Calculated properties

amorphous indium gallium zinc oxide with an atomic ratio of In:Ga:Zn = 1:4:1, Ga atom (neighbours O at 1.80, 1.84, 1.88 and 1.90 Å; nearest metal Ga at 2.87 Å; 1.88 Å from the defect) at an O vacancy (charge +2; the missing O was bonded to 2 Ga and 1 Zn; nearest metals Ga at 1.9 Å, Zn at 2.1 Å, Ga at 2.6 Å, Ga at 3.4 Å and Ga at 3.4 Å) by HSE06 on r2SCAN geometries (remark: such values missed their lab check; a learned potential made the glass; includes a lasting rearrangement of the glass) => NQCC C_Q for Ga-71 28.4 MHz, EFG tensor asymmetry 0.44
non-crystalline Ga-Zn oxide of metal composition Ga:Zn = 2:1, Ga atom (bonded to 4 O; to 5 O without the defect; 2.18 Å from the defect) at an O vacancy (charge +2; the missing O was bonded to 2 Ga and 1 Zn; nearest metals Zn at 1.7 Å, Ga at 2.2 Å, Ga at 2.6 Å, Ga at 3.1 Å and Zn at 3.1 Å) by r2SCAN (remark: such values missed their lab check; a learned potential made the glass; includes a lasting rearrangement of the glass) => NQCC C_Q for Ga-71 14.0 MHz, EFG tensor asymmetry 0.50
non-crystalline Ga-Zn oxide of metal composition Ga:Zn = 1:1, Ga atom (bonded to 4 O; 3.83 Å from the defect) at an O vacancy holding one H (charge -1; as H on metal; the missing O was bonded to 1 Ga and 2 Zn; nearest metals Zn at 1.5 Å, Zn at 2.1 Å, Ga at 2.7 Å, Ga at 2.9 Å and Ga at 3.4 Å) by r2SCAN (remark: such values missed their lab check; a learned potential made the glass; metals trap two of the electrons) => NQCC C_Q for Ga-71 14.9 MHz, EFG tensor asymmetry 0.17
non-crystalline Ga-Zn oxide of metal composition Ga:Zn = 1:2, Ga atom (bonded to 4 O; 2.72 Å from the defect) at interstitial H (charge -1; as a hydroxyl; nearest metals Zn at 2.5 Å, Zn at 2.6 Å, Ga at 2.7 Å, Zn at 2.7 Å and Ga at 2.7 Å) by r2SCAN (remark: such values missed their lab check; a learned potential made the glass; metals trap two of the electrons, and in HSE06 such forms are almost never as stable as charge +1; includes a lasting rearrangement of the glass) => NQCC C_Q for Ga-71 18.9 MHz, EFG tensor asymmetry 0.79
amorphous indium gallium zinc oxide with an atomic ratio of In:Ga:Zn = 3:2:1, Ga atom (bonded to 4 O; 3.21 Å from the defect) at an O vacancy holding one H (charge +1; as H on metal; the missing O was bonded to 1 In, 1 Ga and 1 Zn; nearest metals Ga at 1.8 Å, Zn at 1.9 Å, In at 2.3 Å, Ga at 3.2 Å and Ga at 3.5 Å) by LAK on r2SCAN geometries (remark: such values missed their lab check; a learned potential made the glass; the sign means little, as η is near 1) => NQCC C_Q for Ga-71 18.5 MHz
non-crystalline In-Ga oxide of metal composition In:Ga = 1:5, Ga atom (bonded to 4 O; 3.36 Å from the defect) at an O vacancy (charge 0; the missing O was bonded to 3 Ga; nearest metals Ga at 1.4 Å, Ga at 1.8 Å, Ga at 2.2 Å, Ga at 3.4 Å and Ga at 3.4 Å) by LAK on r2SCAN geometries (remark: such values missed their lab check; a learned potential made the glass) => NQCC C_Q for Ga-71 24.8 MHz
amorphous indium gallium zinc oxide with an atomic ratio of In:Ga:Zn = 2:1:3, Ga atom (bonded to 4 O; 2.90 Å from the defect) at interstitial H (charge +1; as a hydroxyl; nearest metals Zn at 2.4 Å, Zn at 2.5 Å, Zn at 2.6 Å, Ga at 2.9 Å and Zn at 3.2 Å) by LAK on r2SCAN geometries (remark: such values missed their lab check; a learned potential made the glass; includes a lasting rearrangement of the glass) => NQCC C_Q for Ga-71 -6.2 MHz
amorphous indium gallium zinc oxide with an atomic ratio of In:Ga:Zn = 1:3:2, Ga atom (bonded to 5 O; to 4 O without the defect; 2.67 Å from the defect) at interstitial H (charge -1; as a hydroxyl; nearest metals Ga at 2.4 Å, Ga at 2.7 Å, Ga at 2.7 Å, Zn at 2.7 Å and Zn at 2.7 Å) by LAK on r2SCAN geometries (remark: such values missed their lab check; a learned potential made the glass; metals trap two of the electrons, and in HSE06 such forms are almost never as stable as charge +1; includes a lasting rearrangement of the glass) => NQCC C_Q for Ga-71 19.1 MHz
glassy Ga2O3, Ga atom (bonded to 4 O at 1.79 to 1.92 Å), defect-free, quenched sample 7 by r2SCAN with semicore states (remark: such values missed their lab check; a learned potential made the glass) => NQCC C_Q for Ga-71 -20.9 MHz
non-crystalline In-Ga oxide of metal composition In:Ga = 1:1, Ga atom (bonded to 4 O; 3.39 Å from the defect) at an O vacancy (charge +2; the missing O was bonded to 3 In and 1 Ga; nearest metals In at 2.1 Å, Ga at 2.2 Å, In at 2.3 Å, In at 2.6 Å and Ga at 3.4 Å) by r2SCAN (remark: such values missed their lab check; a learned potential made the glass; the sign means little, as η is near 1) => NQCC C_Q for Ga-71 20.4 MHz, EFG tensor asymmetry 0.92
amorphous In-Ga oxide (In:Ga = 1:2), Ga atom (bonded to 5 O; 2.55 Å from the defect) at an O vacancy holding two H (charge +2; as one H on metal and a hydroxyl; the missing O was bonded to 3 Ga; nearest metals Ga at 2.0 Å, Ga at 2.1 Å, Ga at 2.3 Å, Ga at 2.8 Å and Ga at 3.1 Å) by r2SCAN (remark: such values missed their lab check; a learned potential made the glass) => NQCC C_Q for Ga-71 8.8 MHz, EFG tensor asymmetry 0.35
amorphous indium gallium zinc oxide with an atomic ratio of In:Ga:Zn = 1:3:6, Ga atom (bonded to 4 O at 1.84 to 1.90 Å), defect-free, quenched sample 8 by LAK on r2SCAN geometries (remark: such values missed their lab check; a learned potential made the glass) => NQCC C_Q for Ga-71 20.5 MHz
low-density a-InGaZnO4 model with ρ = 5.24 g·cm⁻³, Ga atom (bonded to 4 O; 3.41 Å from the defect) at interstitial H (charge +1; as a hydroxyl; nearest metals Zn at 2.5 Å, In at 2.7 Å, Zn at 3.0 Å, Zn at 3.1 Å and Ga at 3.4 Å) by LAK on r2SCAN geometries (remark: such values missed their lab check; a learned potential made the glass; includes a lasting rearrangement of the glass) => NQCC C_Q for Ga-71 -13.1 MHz
non-crystalline Ga-Zn oxide of metal composition Ga:Zn = 5:1, Ga atom (neighbours O at 1.92, 1.96 and 1.99 Å; H at 1.61 and 1.87 Å; nearest metal Ga at 3.02 Å; 1.61 Å from the defect) at an O vacancy holding two H (charge 0; as two H on metals; the missing O was bonded to 2 Ga and 1 Zn; nearest metals Ga at 1.7 Å, Ga at 1.9 Å, Zn at 2.0 Å, Ga at 3.0 Å and Ga at 3.2 Å) by HSE06 on r2SCAN geometries (remark: such values missed their lab check; a learned potential made the glass) => NQCC C_Q for Ga-71 -28.0 MHz, EFG tensor asymmetry 0.78
amorphous indium gallium zinc oxide with an atomic ratio of In:Ga:Zn = 5:1:6, Ga atom (bonded to 4 O; 3.90 Å from the defect) at an O vacancy (charge 0; the missing O was bonded to 1 In and 3 Zn; nearest metals In at 1.8 Å, Zn at 1.9 Å, Zn at 2.1 Å, Zn at 2.7 Å and Zn at 3.7 Å) by r2SCAN (remark: such values missed their lab check; a learned potential made the glass; the sign means little, as η is near 1) => NQCC C_Q for Ga-71 -17.6 MHz, EFG tensor asymmetry 0.94
amorphous indium gallium zinc oxide with an atomic ratio of In:Ga:Zn = 1:2:1, Ga atom (bonded to 4 O; to 5 O without the defect; 2.31 Å from the defect) at an O vacancy with one H 2.4 Å away (charge -1; as H on metal; the missing O was bonded to 3 Ga; the metals nearest to the vacant site are Ga at 1.4 Å, Zn at 2.0 Å, Ga at 2.3 Å, Zn at 3.0 Å and Ga at 3.2 Å) by HSE06 on r2SCAN geometries (remark: such values missed their lab check; a learned potential made the glass; metals trap two of the electrons, and in HSE06 such forms are almost never as stable as charge +1) => NQCC C_Q for Ga-71 -28.9 MHz
amorphous indium gallium zinc oxide with an atomic ratio of In:Ga:Zn = 2:1:2, Ga atom (bonded to 4 O; 3.25 Å from the defect) at an O vacancy (charge +2; the missing O was bonded to 2 In and 1 Ga; nearest metals Ga at 2.0 Å, In at 2.4 Å, In at 2.4 Å, Zn at 3.1 Å and Ga at 3.3 Å) by LAK on r2SCAN geometries (remark: such values missed their lab check; a learned potential made the glass) => NQCC C_Q for Ga-71 14.4 MHz
amorphous indium gallium zinc oxide with an atomic ratio of In:Ga:Zn = 2:3:1, Ga atom (bonded to 4 O; 3.10 Å from the defect) at interstitial H (charge +1; as a hydroxyl; nearest metals Ga at 2.5 Å, In at 2.7 Å, In at 2.9 Å, Zn at 3.1 Å and Ga at 3.1 Å) by LAK on r2SCAN geometries (remark: such values missed their lab check; a learned potential made the glass) => NQCC C_Q for Ga-71 -10.2 MHz
amorphous indium gallium zinc oxide with an atomic ratio of In:Ga:Zn = 3:1:1, Ga atom (bonded to 4 O; 3.60 Å from the defect) at an O vacancy with one H 2.7 Å away (charge -1; as H on metal; the missing O was bonded to 2 In and 1 Ga; the metals nearest to the vacant site are In at 1.5 Å, Ga at 1.7 Å, In at 2.9 Å, Zn at 3.2 Å and In at 3.3 Å) by r2SCAN (remark: such values missed their lab check; a learned potential made the glass; metals trap two of the electrons, and in HSE06 such forms are almost never as stable as charge +1; includes a lasting rearrangement of the glass) => NQCC C_Q for Ga-71 -16.0 MHz, EFG tensor asymmetry 0.38